scheelite strontium tungstate (space group I4_1/a, tetragonal) by HSE06@PBE -> calculated largest spacing between adjacent energy levels near the Fermi level 6.348 eV, calculated HOMO-LUMO energy gap ΔEHL 6.348 eV
tetragonal Fe2Pt3Pd3 intermetallic (space group P4mm, tetragonal) by GGA-PBE -> ΔHf -0.15 eV per atom